When the gas-phase reaction WCl2(OH)4 → WCl(OH)4 + Cl is calculated with ωB97M-V//PBE0-D3(BJ), the bond dissociation enthalpy at 298 K is 245.1 kJ/mol, the Gibbs energy of reaction at 298 K and 1 bar is 204 kJ/mol, the Gibbs energy of reaction at 500 K and 1 bar is 176 kJ/mol and the Gibbs energy of reaction at 700 K and 1 bar is 148 kJ/mol.
When the gas-phase reaction PH2(SMe) → PH2 + SMe is calculated with PBE0-D3(BJ) (remark: not checked against measurements), the bond dissociation enthalpy at 298 K is 265.6 kJ/mol and the reaction entropy at 298 K and 1 bar is 157 J/(mol K).
When the gas-phase reaction HfCl3(NH2) → HfCl3 + NH2 is calculated with ωB97M(2)//PBE0-D3(BJ) (remark: not checked against measurements), the bond dissociation enthalpy at 298 K is 448.6 kJ/mol.
When the gas-phase reaction YCl2(OSiMe3) → YCl2 + OSiMe3 is calculated with PBE0-D3(BJ) (remark: not checked against measurements), the bond dissociation enthalpy at 298 K is 543.7 kJ/mol and the reaction entropy at 298 K and 1 bar is 160 J/(mol K).
When the gas-phase reaction V(OH)4 → V(OH)3 + OH is calculated with ωB97M(2)//PBE0-D3(BJ) (remark: not checked against measurements), the bond dissociation enthalpy at 298 K is 393.9 kJ/mol.
When the gas-phase reaction BCl2(NHMe) → BCl2 + NHMe is calculated with ωB97M(2)//PBE0-D3(BJ) (remark: not checked against measurements), the bond dissociation enthalpy at 298 K is 553.6 kJ/mol.
When the gas-phase reaction ZnH(SiH3) → ZnH + SiH3 is calculated with ωB97M-V//PBE0-D3(BJ), the bond dissociation enthalpy at 298 K is 292.9 kJ/mol, the Gibbs energy of reaction at 298 K and 1 bar is 249 kJ/mol, the Gibbs energy of reaction at 500 K and 1 bar is 220 kJ/mol and the Gibbs energy of reaction at 700 K and 1 bar is 192 kJ/mol.
We ran ωB97M(2)//PBE0-D3(BJ) on the gas-phase reaction SnCl3(NSi2H6) → SnCl3 + NSi2H6 (NSi2H6: disilylamido) (remark: not checked against measurements) and found that its bond dissociation enthalpy at 298 K is 339.9 kJ/mol.